Simulation summary

BEEF-vdW + harmonic transition-state theory on rescaled rev-vdW-DF2 geometries and vibrations gives outward hopping of H at the Al termination of NiAl(100) (re-emergence of the weakest-bound H (10.6 nm⁻², 7/cell) from the most stable site up to 2.15 Å under the surface to the most stable surface site, other adatoms remaining on top, no tunneling) (remark: not checked against measurements) a decimal logarithm of the rate constant k in reciprocal seconds at 200 °C of 12.5, a decimal logarithm of the rate constant k in reciprocal seconds at 300 °C of 12.7 and a decimal logarithm of the rate constant k in reciprocal seconds at 400 °C of 12.8.
RPBE + harmonic transition-state theory on rescaled rev-vdW-DF2 geometries and vibrations gives outdiffusion of atomic carbon at the nickel/silicon-terminated NiSi(010) surface (b < a < c setting, C coverage 1.7 nm⁻², lowest-energy site ≤ 2.15 Å deep → lowest-energy surface site) (remark: not checked against measurements; a host atom moved far off its site; the saddle leads to a state with a displaced host atom) a decimal logarithm of the rate constant k in reciprocal seconds at 200 °C of 5.6, a decimal logarithm of the rate constant k in reciprocal seconds at 300 °C of 6.8 and a decimal logarithm of the rate constant k in reciprocal seconds at 400 °C of 7.7.